Simulation summary

At the DFT (r2SCAN) level, the (1 1 0) tetragonal VNi2Al3 surface in P4/mmm, No. 123 (d_slab = 7.8 Å) shows an electronic density of states near the Fermi level (within about 0.2 eV) of 0.615 states/eV per atom.